First-principles data

Calculations on Cu2TeS [P-4m2] with r2SCAN+rVV10 yield a magnetic moment of 0.0 μB/atom.

Calculations on the (01-13) surface of Pb2Se3 [P-3m1] with r2SCAN+rVV10 yield a surface energy of 0.2 J/m2.

Calculations on FeSi-type RuSi with HSE06 yield a lattice thermal conductivity along a at 300 K by the Boltzmann equation in HSE06 of 19.63 W/(m K), a lattice thermal conductivity along b at 300 K by the Boltzmann equation in HSE06 of 19.63 W/(m K), a lattice thermal conductivity along c at 300 K by the Boltzmann equation in HSE06 of 19.63 W/(m K), a free path beyond which half of the heat is carried at 300 K by the Boltzmann equation in HSE06 of 73.0 nm, a mean lattice thermal conductivity with one isotope of each element at 300 K by the Boltzmann equation in HSE06 of 20.71 W/(m K) and a share of the heat-carrying phonons' scattering that is by four-phonon collisions in HSE06 at 300 K of 2.49 %.

Calculations on hexagonal Ba₂Mg₆Si₃ [P-62m, no. 189] with r2SCAN yield a calculated band gap of 0.0 eV.

Calculations on rhombohedral As₃O₃S [R-3, no. 148] with r2SCAN, intrinsic part, bands filled at 300 K yield a spin Hall conductivity in r2SCAN with the spin along its own flow of 134 ħ/e S/cm and a spin Hall conductivity in r2SCAN of 109 ħ/e S/cm.

With HSE06, we obtain for rhombohedral ZnAlSbTe [R3m, no. 160] (remark: without LO-TO splitting) a highest zone-center phonon of 323 cm-1.

Calculations on La4Zn2O [I4/mmm] with r2SCAN yield a width of the hyperbolic range of photon energy of 0.00 eV, a chroma C* of 6, a lightness L* of 81.7, a redness a* of -5, a yellowness b* of 3 and a least plasma energy over polarisations of 2.40 eV.

Experimentally, MgSiO3 (bridgmanite, Pnma) has a shear modulus of 184.2 GPa. Experimentally, MgSiO3 (phase not stated) has a Young's modulus of 90 GPa (ceramic). Calculations on high-pressure clinoenstatite (MgSiO3) [C2/c] with r2SCAN yield a shear modulus of 84 GPa and a Young's modulus of 205 GPa.

Calculations on tetragonal AgZn₂InS₄ [I-4, no. 82] with r2SCAN yield a volume of 22 Å³/atom.

With DD-r2SCANH with spin-orbit coupling, we obtain for L-LiTa₃O₈ a calculated band gap of 6.0 eV.

Calculations on monoclinic Mg₂CdSe₃ [Cc, no. 9] with r2SCAN yield a lattice thermal conductivity along a at 300 K by the Boltzmann equation in r2SCAN of 6.23 W/(m K), a lattice thermal conductivity along b at 300 K by the Boltzmann equation in r2SCAN of 5.53 W/(m K), a lattice thermal conductivity along c at 300 K by the Boltzmann equation in r2SCAN of 6.05 W/(m K), a free path beyond which half of the heat is carried at 300 K by the Boltzmann equation in r2SCAN of 140.7 nm, a mean lattice thermal conductivity with one isotope of each element at 300 K by the Boltzmann equation in r2SCAN of 6.02 W/(m K) and a share of the heat-carrying phonons' scattering that is by four-phonon collisions at 300 K by the Boltzmann equation in r2SCAN of 14.9 %.

Calculations on CuAu-type InGaP₂ with B3LYP yield a magnetic moment of 0.0 μB/atom.

With perturbation theory (r2SCAN), we obtain for monoclinic Ca₂P₂Se₆ [P2₁/c, no. 14] an electronic permittivity, as AMSET was given it of 6.3.

With r2SCAN, we obtain for tetragonal AgCuAl₂S₄ (001) [I-42m, no. 121] (remark: may be polar) a surface energy of 1.3 J/m2.

Calculations on tetragonal KPb₄S₅ (310) [I4/m, no. 87] with r2SCAN+rVV10 yield a surface energy of 0.3 J/m2.

Calculations on orthorhombic LiMg₃Ga [Cmcm, no. 63] with r2SCAN, with independent particles yield a film's extinction coefficient k at 365 nm of 3.75 and a film's refractive index n at 365 nm of 0.86.

With r2SCAN, we obtain for tetragonal Ga₂GeSe [P-4m2, no. 115] (carriers: holes, per-atom: 0.1) (remark: the doped crystal may be unstable) a superconducting temperature with 0.1 holes per atom in r2SCAN of 3.1 K, a superconducting temperature by anisotropic theory with 0.1 holes per atom in r2SCAN of 3.1 K, an electron-phonon coupling λ with 0.1 holes per atom in r2SCAN of 0.65 and a logarithmic mean energy of the phonons that couple with 0.1 holes per atom in r2SCAN of 10.4 meV.

With Meep, on r2SCAN, we obtain for tetragonal Zr₂Pd₂In [P4/mbm, no. 127] a wire-grid extinction ratio at 248 nm of 32.0 dB and a wire-grid transmittance at 248 nm of 46 %.

With r2SCANh, we obtain for chalcopyrite ZnSiAs₂ a volume of 21 Å³/atom.

In the lab, SrSiO3 (monoclinic) shows a refractive index of 1.637 (at 589 nm, larger of two listed indices). Calculations on δ-SrSiO₃ with PBE0, of the electrons alone, at long wavelengths yield a birefringence of 0.029 and a refractive index of 1.626.

With vdW-DF3-opt2, we obtain for orthorhombic Ta₃WTe₂S₆ [Imm2, no. 44] a formation energy of -0.9 eV/atom.

With HSE06, we obtain for orthorhombic LiFeSiO₄ [Pna2₁, no. 33] a calculated least direct gap of 4.41 eV.

Calculations on the (10-14) surface of CaPb2RuO6 [R-3] with r2SCAN yield a surface energy of 0.8 J/m2.

With r2SCAN, we obtain for orthorhombic Y₂CuS [Cmcm, no. 63] a bulk modulus of 85 GPa.